Within PBEsol, S migration along the Ti-terminated Ir(111)/TiN(111) coincidence interface (16:13 supercell match, relative rotation 13.9°, with the strain (0.8% and 0.8%) applied to TiN) (remark: the same calculation in r2SCAN missed its lab check; an idealized interface) is found to have an energy of the substitutional S above the most stable state of S there of 0.07 eV, an energy of the pair of substitutional S and a vacancy on Ir sites above the most stable state of S there of 0.00 eV and an energy of the S interstitial or interstitialcy above the most stable state of S there of 0.76 eV. Within RPBE, S diffusion along the Σ11 (113)[1-10] symmetric tilt grain boundary in fcc Ag (remark: the same calculation in r2SCAN missed its lab check) is found to have an energy of the substitutional S above the most stable state of S there of 0.00 eV, an energy of the pair of substitutional S and a vacancy on Ag sites above the most stable state of S there of 0.32 eV and an energy of the S interstitial or interstitialcy above the most stable state of S there of 0.37 eV. S diffusion along the coincidence interface of Cu(111) with bcc Ta(110) (commensurate 14:10 supercell, rotated 10.2°, with Ta strained 3.1%/-2.7%) was studied in r2SCAN (remark: this method missed its lab check; an idealized interface), where its energy of the substitutional S above the most stable state of S there equals 0.15 eV, its energy of the pair of substitutional S and a vacancy on Cu sites above the most stable state of S there equals 0.10 eV and its energy of the S interstitial or interstitialcy above the most stable state of S there equals 0.00 eV.